First-principles data

formula  method  segregation free energy at grain boundaries (ΔF$_{seg}$) [eV]  solute segregation energy at the strongest trapping site [eV]  volume change per solute atom [Å3]
Ti with B in solid solution (800 K)  DFT-r2SCAN  -0.167  -0.754  9.996
Ag with V in solid solution (600 K)  DFT-r2SCAN  -0.035  -0.056  -0.747
Sn in Ni at 400 K  DFT-r2SCAN  -0.737  -1.015  8.635
Cd impurity in HCP Co at T = 400 K  DFT-r2SCAN  -0.485  -0.607  8.716
Os in Pd at 500 K  DFT-r2SCAN  -0.331  -0.624  -1.881
Ag with Tl in solid solution (900 K)  DFT-r2SCAN  -0.222  -0.418  7.466
Co with Te in solid solution (800 K)  DFT-r2SCAN  -1.029  -1.197  9.048
Co with N in solid solution (750 K)  DFT-r2SCAN  -0.748  -1.147  6.264
Ti with Br in solid solution (750 K)  DFT-r2SCAN  -0.850  -0.969  1.038
Mn in Cu at 900 K  DFT-r2SCAN  -0.244  -0.346  3.477
Pt with Fe in solid solution (650 K)  DFT-r2SCAN  0.077  -0.118  -2.257
Au with Tc in solid solution (500 K)  DFT-r2SCAN  -0.103  -0.062  -0.630